Q: What does r²SCAN+rVV10 give for hexagonal W$_3$Se$_2$Te$_4$ (P$\bar{6}$m2) (+2% biaxial strain in the (0001) plane, other dimensions held)?
A: The energy relative to the unstrained cell is 10.63 meV/atom and the mean in-plane stress, positive in tension is 3.354 GPa.

Q: What does SevenNet-l3i5 (machine-learned potential) give for orthorhombic Co$_4$Pt$_3$Ni (Immm)?
A: The shear modulus (Hill average) is 92.41 GPa, the Young's modulus (Hill average) is 247.5 GPa, the Poisson's ratio (Hill average) is 0.339, the longitudinal speed of sound in a polycrystal is 5.127 km/s, the transverse speed of sound in a polycrystal is 2.530 km/s and the elastic Debye temperature is 362.9 K.

Task: estimate the HSE06 result for tetragonal BaLa$_2$CdS$_5$ (I4/mcm) (on the lattice of BaLa2ZnS5).
Answer: theoretical smallest direct gap 1.994 eV

Task: estimate the MACE-MPA-0 (machine-learned potential) result for Hf$_2$InC MAX phase (-2% uniaxial strain along [1-100]).
Answer: volume 17.5 Å³ per atom